{"compound": "rhombohedral CaFe2B2O7", "space_group": "R-3c, #167", "method": "PBE+U", "volume [Å^3/atom]": 14.6}
{"compound": "tetragonal CsYTi2O6", "space_group": "P4/mmm, #123", "method": "PET-OMat-S (machine-learned potential)", "volume [Å^3/atom]": 12.5}